Computed values

* CdZn2S3 (space group Cc): PBEsol frequency of the highest optical mode at Γ in the computed cell 328.6 cm^-1
* CaGeO₃ perovskite (space group No. 62): r2SCAN longest O bond length in the first coordination shell 1.904 Å
* CaSr₄S₅ (space group No. 139): SOGGA11 formation energy -1.9 eV atom⁻¹
* Sr2Cu2In (space group Immm): PET-OMat-S (machine-learned potential) volume 26 A^3/atom
* PCl₂Br (space group No. 1): rVV10 (remark: without LO-TO splitting) highest Γ-point phonon frequency 429 cm^-1
* RuLaC₂ (space group No. 63): PET-OMat-S (machine-learned potential) lowest Γ-point phonon frequency excluding acoustic modes (imaginary reported as negative) 110.2 cm^-1
* HgMgS₂ (space group No. 8): HSE06 calculated band-gap energy 2.0 eV
* Ti₂N (space group No. 164): PBEsol (remark: without LO-TO splitting) highest Γ-point phonon frequency 593 cm^-1
* Sc₄CSe₃ (space group No. 65): PBEsol electrical resistivity at 300 K 33 micro-ohm cm
* Sn₂Ge₃C (space group No. 156): HISS compression modulus 82 GPa
* PtCu3 (space group C2/m), on the lattice of PtAu3: r2SCAN+SOC electronic DOS in a window of about ±0.2 eV centered on the Fermi energy 0.453 states/eV per atom, ⟨v_F⟩ 5.554 10⁵ m/s
* MoPd6Al (space group P4/mmm): PBEsol lowest Γ-point phonon frequency excluding acoustic modes (imaginary reported as negative) 105.4 cm^-1
* Sc₂CsRbS₄ (space group No. 187): GW (G0W0@PBEsol) calculated direct gap E_g,dir 3.990 eV
* Cd₄Te₃S (space group No. 215): PBEsol calculated band-gap energy 0.5 eV
* In₂YCsBr₆ (space group No. 146): r2SCAN+SOC volume 41 A^3/atom
* HgTe (space group P42/mnm): PBEsol+D3(BJ) formation energy 0.1 eV atom⁻¹ [observed: HgTe (F-43m): formation enthalpy = -7.6 kcal/mol (298 K)]
* TiSeTe (space group No. 164), at the lattice parameters of HfSeTe: BEEF-vdW lowest Γ-point phonon frequency excluding acoustic modes (imaginary reported as negative) -49.02 cm^-1
* B19 IrW, -0.8% (001) biaxial strain: PBEsol electronic DOS in a window of about ±0.2 eV centered on the Fermi energy 0.616 states/eV per atom, ⟨v_F⟩ 5.851 10⁵ m/s, E_strain 4.536 meV/atom, mean in-plane normal stress in the tension-positive convention -6.127 GPa
* Mo₂WSe₂Te₄ (space group No. 187): rev-vdW-DF2 calculated direct gap E_g,dir 0.599 eV
* HgZn3S2Te2 (space group P3m1): PBEsol lowest Γ-point phonon frequency excluding acoustic modes (imaginary reported as negative) 15.38 cm^-1
* AlSc₃Si₂ (space group No. 71): HSE06 electronic DOS in a window of about ±0.4 eV centered on the Fermi energy 0.416 states/eV per atom
* Sn₄CuPd₂ (space group No. 166), under +5.4% shear between [0001] and [11̄00]: PET-OMAD-S (machine-learned potential) (remark: without LO-TO splitting) highest Γ-point phonon frequency 223 cm^-1
* MgCsRbBr₂Cl₂ (space group No. 107): PET-OMat-S (machine-learned potential) Debye temperature derived from elastic moduli 157.0 K
* AgAu₄Zr (space group No. 12): LDA (VWN) (remark: doubtful: the cells may differ in a second way, such as a distortion that only some of them made, so their differences needn't come from the stated change) electronic DOS in a window of about ±0.2 eV centered on the Fermi energy 0.473 states/eV per atom
* YZrZnCd (space group I4/mmm): vdW-DF-cx formation energy -0.2 eV atom⁻¹
* MoAlC (space group P4/nmm): PBEsol volume 12 A^3/atom
* Cu₈Ag (space group No. 139): r2SCAN electronic DOS in a window of about ±0.2 eV centered on the Fermi energy 0.290 states/eV per atom
* In₅AsSb₄ (space group No. 119), at the lattice parameters of Ga₅AsSb₄: HSE06 calculated band-gap energy 1.1 eV
* PtCuScMg (space group No. 99): r2SCAN formation energy -0.7 eV atom⁻¹
* LiSr₂O₂Br (space group No. 166): r2SCAN lattice constant a 3.939 Å, unit-cell edge length c 29.50 Å, mass density 3.697 g/cm3, average nearest-neighbor distance 2.236 Å
* In₃Se₂ (space group No. 12): HSE06 volume 27 A^3/atom
* GaLiSe₂ (space group No. 115): r2SCAN lattice thermal conductivity (κ_xx + κ_yy + κ_zz)/3 at 300 K 17.07 W/mK, κ_L perpendicular to c at 300 K 21.89 W/mK, c-axis κ_lat at 300 K 7.433 W/mK, mean phonon thermal conductivity κ_ph at 300 K, excluding phonon-isotope scattering 18.22 W/mK